Q: What does HSE06 give for neutral B on the Ru site in LaRuCoB2 in I-4m2, tetragonal (periodic cell with 25 atoms)?
A: The density of states within about 0.4 eV of the Fermi level is 0.285 states/eV per atom.

Q: What does WC give for Co2AuCu3Sn6 in P312, trigonal?
A: The density of states within about 0.4 eV of the Fermi level is 0.536 states/eV per atom.

Task: estimate the r2SCAN+SOC result for a neutral Cu vacancy in Ag3Cu in P4/nmm, tetragonal (periodic cell with 32 atoms).
Answer: density of states within about 0.4 eV of the Fermi level 0.276 states/eV per atom

Task: estimate the BEEF-vdW result for neutral N on the C site in VW2CN2 in P-6m2, hexagonal (periodic cell with 24 atoms).
Answer: density of states within about 0.4 eV of the Fermi level 0.424 states/eV per atom

Task: estimate the HSE06 result for an As-for-Ge substitution (site 6 of 6) in SnSi6CGe6 in Cm, monoclinic (1-in-18 replacement).
Answer: density of states within about 0.4 eV of the Fermi level 0.045 states/eV per atom

Task: estimate the MS-PBEl result for Mg4RhCu3 in P4/mmm.
Answer: density of states within about 0.4 eV of the Fermi level 0.391 states/eV per atom

Q: What does vdW-DF3-opt2 give for neutral Se on the S site in La3Se2S in P-3m1, trigonal (periodic cell with 24 atoms)?
A: The density of states within about 0.4 eV of the Fermi level is 0.578 states/eV per atom.

Task: estimate the rMS-RPBEl result for a neutral Y-on-Al antisite in YPd2Al in P63/mmc (32-atom cell).
Answer: density of states within about 0.4 eV of the Fermi level 0.534 states/eV per atom

Q: What does PBEsol give for MgYAu2 in P4/mmm, tetragonal?
A: The density of states within about 0.4 eV of the Fermi level is 0.516 states/eV per atom.

Task: estimate the OFR2 result for Ga substituting for Al in TiMo2Al in F-43m (1 in 16).
Answer: density of states within about 0.4 eV of the Fermi level 0.901 states/eV per atom

Task: estimate the PBEsol result for Rh substituting for Co in FeCoSi in P-62m (1 in 9).
Answer: density of states within about 0.4 eV of the Fermi level 0.886 states/eV per atom, spin polarisation near the Fermi level -50.60 %, net spin moment of the cell 24.23 μB and largest spin moment on one atom 2.356 μB

Q: What does HSE06 give for a Ge-for-Si substitution in Pd13Si2 in P-1, triclinic (1-in-4 replacement)?
A: The density of states within about 0.4 eV of the Fermi level is 0.471 states/eV per atom.

Q: What does MS-PBEl give for NiAg2Cu2Al5 in Cm, monoclinic?
A: The density of states within about 0.4 eV of the Fermi level is 0.240 states/eV per atom.

Q: What does rMS-RPBEl give for a neutral C interstitial in Mo2Ir3B5 in Imm2 (50-atom cell)?
A: The density of states within about 0.4 eV of the Fermi level is 0.397 states/eV per atom.

Task: estimate the SG4 result for Sc4CrCuC4 in Cm, monoclinic (remark: doubtful: the average over energy may be far from the value at the Fermi level itself, and can even change the other way).
Answer: density of states within about 0.4 eV of the Fermi level 0.439 states/eV per atom

Q: What does BEEF-vdW give for Nb2CuCS2 in P3m1, trigonal?
A: The density of states within about 0.4 eV of the Fermi level is 0.287 states/eV per atom.

Task: estimate the HSEsol result for Nb12Al3Sn in Pmmm, orthorhombic.
Answer: density of states within about 0.4 eV of the Fermi level 0.912 states/eV per atom

Task: estimate the PBEsol result for a Pb-for-Cu substitution in Cu3Au-type PtCu3 (1-in-24 replacement).
Answer: density of states within about 0.4 eV of the Fermi level 0.353 states/eV per atom

Q: What does HSE06 give for a Sn-for-P substitution (8-fold site) in alpha-WP2 (1-in-24 replacement)?
A: The density of states within about 0.4 eV of the Fermi level is 0.246 states/eV per atom.

Task: estimate the r2SCAN+SOC result for a Nb-for-Pt substitution in PtTe2 in P-3m1, trigonal (16.7% Nb doping).
Answer: density of states within about 0.4 eV of the Fermi level 0.351 states/eV per atom

Q: What does LDA give for an Al-for-Zn substitution in La2ZnN2 in I4/mmm, tetragonal (1-in-5 replacement)?
A: The density of states within about 0.4 eV of the Fermi level is 0.253 states/eV per atom.

Task: estimate the rSCAN result for ScPt2Ge in Cmcm, orthorhombic.
Answer: density of states within about 0.4 eV of the Fermi level 0.286 states/eV per atom

Task: estimate the r2SCAN+rVV10 result for Y2Ni2Te in P-6m2.
Answer: density of states within about 0.4 eV of the Fermi level 0.828 states/eV per atom

Task: estimate the PBEsol result for YPd5Te in P4/mmm, tetragonal.
Answer: density of states within about 0.4 eV of the Fermi level 0.359 states/eV per atom